DFT results

| Formula | System | Functional | Remark | Result |
|---|---|---|---|---|
| β-Si3N4(0001) with mixed NH2 (6.0 per nm²) and NH (6.0 per nm²) termination | reaction N-H* + Si(nPr)Cl3 → N-Si(nPr)Cl2* + HCl (first ligand exchange), surface supercell of 1.50 nm² | rev-vdW-DF2//r2SCAN+rVV10 | r2SCAN+rVV10 missed its lab check on barriers | E_a from the adsorbed state 0.53 eV; relative energy of the transition state (zero = separated reactants) 0.05 eV |
| interstitial Mo in amorphous HfSiO4 | Fermi energy at midgap | DD-PBE0 on r2SCAN geometries | not checked against measurements; a learned potential made the glass; a higher charge may be more stable | most stable charge state 2 e |
| SiGe cluster model GeH(SiH3)(OH)-H undergoing Ge-H oxidation by aqueous HO2⁻ | 3 extra explicit H2O, [etchant] = 1 M, multistep oxidation pathway | ωB97M-V/SMD//B3LYP-D4 | this method missed its lab check; probably too high, as this functional overestimates saddles with a long O-O bond | G(TS2) − G(separated reactants) at 25 °C (TS2: H–O formation, Ge–H and O–O cleavage) 113.7 kJ mol⁻¹ |
| 3C-SiC | Cr_C, 1 × 10²⁰ defects per cm³ in the +1 charge state, 3 unpaired spins each, chromium displaced to an interstitial-like position next to its vacated site, excluding scattering by free carriers | HSE06 (partly with r2SCAN force constants) + T-matrix and Boltzmann transport | the same calculation in r2SCAN missed its lab check on dopants that give free carriers; the defect's scattering is probably a little low; leaves out scattering by the defect's spin or reorientation | mode-averaged phonon-defect scattering rate at ν = 2 THz 0.74 ns⁻¹; mode-averaged phonon-defect scattering rate at ν = 3 THz 7.3 ns⁻¹; mode-averaged phonon-defect scattering rate at ν = 4 THz 170 ns⁻¹; mode-averaged phonon-defect scattering rate at ν = 6 THz 150 ns⁻¹; mode-averaged phonon-defect scattering rate at ν = 8 THz 240 ns⁻¹; mode-averaged phonon-defect scattering rate at ν = 12 THz 160 ns⁻¹ |
| tetragonal (P42/nmc) HfO2 with In on 3.12% of the cation sites and Nb on 3.12% of the cation sites | stress-free, one quasi-random Hf30InNbO64 cell | r2SCAN+rVV10 | this method missed its lab check | energy difference from the polar Pca2_1 phase, E − E(Pca2_1) 74.4 meV per formula unit |
| bare (100)-oriented copper surface | ordered monolayer of the carboxylic acid C12H24O2 (R-COOH → RCOO* + ½ H2, R = undecyl), coverage 3.94 molecules nm⁻², 1 per surface cell | rev-vdW-DF2 | this kind of calculation missed its lab check; such changes were mostly too negative | ΔΦ -0.86 eV |
| gas-phase protolysis Ni(CH2CHCH2)Cp + N2H4 → Ni(CH2CHCH2)(NH2NH) + CpH | - | ωB97X-D3(BJ) | - | S(TS) − S(separated reactants) at 298 K and 1 bar on the singlet spin surface -163.4 J/(mol K); vibrational zero-point component of Δ‡H on the singlet PES referenced to the separated reactants -7.6 kJ mol⁻¹ |
| otherwise clean Si(001)-2×1, with its top layer of Ge | reaction AsH* → As* + H* (decomposition of an adsorbed fragment; the group's H moves to a surface Ge atom that is two bonds from its site) bridging the two atoms of one dimer (Ge and Ge), simulation cell of area 2.36 nm² | r2SCAN+rVV10 | this method missed its lab check on barriers | activation energy E_a 1.13 eV; reverse activation energy 0.91 eV |
| bare Mo(110) | reaction Hf(NMe2)4 → Hf(NMe2)3* + NMe2* (Hf(NMe2)4 = tetrakis(dimethylamido)hafnium) at a full inhibitor layer of trimethoxy(propyl)silane (bound by Si(nPr)(OMe)3 → SiC5H13O2* + CH2O* + ½ H2; 2.0 per nm²), 1.54 nm² cell, gas at 10 Pa | transition-state theory on rev-vdW-DF2//r2SCAN+rVV10 | not checked against measurements; an unconfirmed saddle; the inhibitors move aside, over an unknown barrier; the product can fall back, so it assumes a further step that takes 1 s; with estimated vibrations | log10 of the net turnover frequency in s⁻¹ at 150 °C, neglecting competing reactions -19.0; log10 of the net turnover frequency in s⁻¹ at 250 °C, neglecting competing reactions -18.9; log10 of the net turnover frequency in s⁻¹ at 350 °C, neglecting competing reactions -18.9 |
| amorphous HfO2 with 6.7 OH per nm² | bis(cyclopentadienyl)ruthenium adsorbed, 1.19 nm² cell | transition-state theory on ωB97M-V//r2SCAN+rVV10 | not checked against measurements; one patch of a glass that a learned potential made | Arrhenius parameter E_a of molecular desorption at 250 °C 1.04 eV; log10 of the first-order rate constant for molecular desorption in s⁻¹ at 150 °C 3.8; log10 of the first-order rate constant for molecular desorption in s⁻¹ at 250 °C 6.2; log10 of the first-order rate constant for molecular desorption in s⁻¹ at 350 °C 7.8; log10 of the first-order rate constant for molecular desorption in s⁻¹ at 450 °C 9.0 |
| TiO2 in the rutile structure | (001)-oriented film under +1% biaxial strain, space group I212121 | r2SCAN+rVV10 | not checked against measurements; its symmetry isn't settled | E(strained) − E(stress-free) 7.5 meV per formula unit; mean of the two in-plane principal stresses (tension taken as positive) 3.5 GPa |
| polar Pca2₁ phase of Hf0.5Zr0.5O2 with 3.12 cat.% Ti | fully relaxed, single Zr16Hf15TiO64 SQS | GGA-PBEsol | not checked against measurements | a lattice parameter 5.238 angstrom; b 5.025 angstrom; c-axis lattice parameter 5.049 angstrom |
| zinc-blende InP | V_In, charge -1, spin 1, about C2v symmetry, nucleus: In with 4 P at 2.55 to 2.57 Å, 2.56 Å from the atom with the most spin, mean of 6 alike | HSE | a lower, rearranged state exists; the ground state is unsure | spin-up minus spin-down electron count in the atom's Voronoi cell 0.005 electrons; site-projected net spin of s character (PAW sphere) -0.004 electrons; site-projected net spin of p character (PAW sphere) -0.004 electrons; d contribution to the site's PAW-sphere spin magnetisation 0.009 electrons |
| the gas-phase reaction Al(iPr-amd)(CH3)2 → Al(CH3)3 + CH3CH(CH3)NCNCH(CH3)CH3 | iPr-amd: N,N'-diisopropylacetamidinate | ωB97M-V//PBE0-D3(BJ) | not checked against measurements | reaction enthalpy at 298 K 270.4 kJ mol⁻¹ |
| second transition state in the aqueous oxidation of the Si-As bond of SiH2(OH)-AsH2 (a cluster model of arsenic-doped silicon) by peracetic acid | 3 further explicit waters, etchant at 1 mol/L, multistep oxidation; at this point: Si-O forms | B3LYP-D4/C-PCM | - | r(Si–As_leaving) 2.432 angstrom; magnitude of the imaginary vibrational frequency 50 cm^-1; Si···O distance for the bond being formed 2.544 angstrom; forming bond–leaving group bond angle 73 degrees |
| methylated amorphous SiO2 (a model of SiOCH), with 2.8 Si-CH3 and 1.4 OH per nm² | tricarbonyl(trimethylenemethane)ruthenium adsorbed on a full inhibitor layer of butylphosphonic acid (bound by BuPO3H2 + OH* → PC4H10O3* + H2O; 0.7 per nm²), 1.45 nm² cell | transition-state theory on ωB97M-V//r2SCAN+rVV10 | not checked against measurements; one patch of a glass that a learned potential made; the slab may have a lower form; with estimated vibrations | Arrhenius parameter E_a of molecular desorption at 250 °C 0.53 eV; log10 of the first-order rate constant for molecular desorption in s⁻¹ at 150 °C 11.2; log10 of the first-order rate constant for molecular desorption in s⁻¹ at 250 °C 12.4 |
| hydroxylated monoclinic ZrO2(-111), with 4.5 bridging OH per nm² | reaction O-H* + MoOF4 → O-MoOF3* + HF, 1.33 nm² cell, gas at 10 Pa | transition-state theory on rev-vdW-DF2//r2SCAN+rVV10 | this method missed its lab check on sticking probabilities; a lower path may exist; includes a rearrangement of the surface; other bonds change too | log10 of the net turnover frequency in s⁻¹ at 150 °C, neglecting competing reactions 4.2; log10 of the net turnover frequency in s⁻¹ at 250 °C, neglecting competing reactions 4.2; log10 of the net turnover frequency in s⁻¹ at 350 °C, neglecting competing reactions 4.2; log10 of the net turnover frequency in s⁻¹ at 450 °C, neglecting competing reactions 4.2 |
| clean w-ZnO(10-10) | reaction ZnCl2(NH3)* + 2 H* (on O) → Zn vacancy holding 2 H + ZnCl2(NH3)(g) at a top Zn atom (originally bonded to 3 O), cell area 1.34 nm² | r2SCAN+rVV10 | not checked against measurements; a state may be metastable | desorption energy (E_des) of the etch product 3.30 eV |
| hydrolysis of the Ge–Sn bond in the GeSn cluster model GeF3-SnH3 by H2O in aqueous solution | microsolvated by 3 additional waters, in pure water, associative channel, not the lowest located | LC-ωPBE-D3(BJ)/SMD//B3LYP-D4 | this method missed its lab check | effective activation Gibbs energy at 25 °C (maximum rise above the lowest preceding minimum, reactants included) 189.7 kJ mol⁻¹ |
| oxidative addition of CH3CH2I to Ir(acac)(CO)2 to form Ir(C2H5)(acac)I(CO)2 in the gas phase | acac: acetylacetonate | PW6B95-D3(BJ)//ωB97X-D3(BJ) | the same calculation in ωB97M-V missed its lab check on activation energies; backside and radical paths weren't searched | activation enthalpy at 298 K relative to the separated reactants on the singlet surface 164.9 kJ mol⁻¹ |
| P at the Σ7 (21-30)[0001] symmetric tilt grain boundary in hcp Ru | 1.64 solute atoms/nm² | GGA-PBEsol | the same calculation in r2SCAN missed its lab check | energy change on moving the solute from its most stable bulk Ru site to the most stable segregation site (negative if bound) -2.19 eV |
| a-In–Ga–Zn–O with cation ratio In:Ga:Zn = 3:1:2 | Zn atom (bonded to 4 O at 1.90 to 2.06 Å), melt-quench model no. 4, without defects | HSE06 on r2SCAN geometries | such values missed their lab check; a learned potential made the glass | ⁶⁷Zn quadrupole coupling constant (C_Q) 34.1 MHz |
| gas-phase dissociative ionization e⁻ + BMe(NEtMe) → BMe⁺ + NEtMe + 2 e⁻ | - | r2SCAN-D4//ωB97X-D3(BJ) | not checked against measurements | thermodynamic threshold (T = 0 K) 12.65 eV |
| Co dissolved interstitially in a-SiCN:H with 39% H | net charge +2, Fermi energy at midgap, cell average over ground-state sites | r2SCAN+rVV10 on r2SCAN geometries | not checked against measurements; the glass is a bond-switching model; the glass settled further in some cells | solution energy with respect to elemental bulk Co 4.10 eV; formation energy with μ_Co set to the energy of an isolated Co atom -0.79 eV |